With B3LYP-D4/C-PCM with no outer waters, we obtain for [Al(HO2)(H2O)5]²⁺ dissolved in water (octahedral, singlet, ligand bound by 1 O, protonated at O; ligand, in any protonation state: peroxide) a O-H bond length of the most positive H of 0.973 Å, a zero-point energy of 380.3 kJ/mol and a coordination number of Al of 6.
With r2SCAN on HSE06 geometries, we obtain for V_Ge in germanium (Ge) (at the measured lattice, charge -2, spin 1, about C3v symmetry, nucleus: Ge with 4 Ge at 2.45 to 2.46 Å, 4.27 Å from the atom with the most spin, mean of 3 alike) (remark: the ground state is unsure; probably depends on the cell's size; sensitive to the k-mesh; the isotropic part lacks core polarization) an isotropic ⁷³Ge hyperfine coupling a of -2.93 MHz and an axial ⁷³Ge hyperfine coupling b (A∥ = a + 2b) of -0.72 MHz.
Calculations on Ag_Si in silicon (Si) (charge +1) with r2SCAN + T-matrix (remark: not checked against measurements; rough, as its electronic state depends on the k-points; sensitive to a small gap between the defect's levels) yield a resonant phonon-scattering frequency of 1.5 THz.
With r2SCAN-D4//PBE0-D3(BJ), we obtain for the gas-phase reaction MgI → Mg + I (remark: not checked against measurements) a bond dissociation enthalpy at 298 K of 214.5 kJ/mol.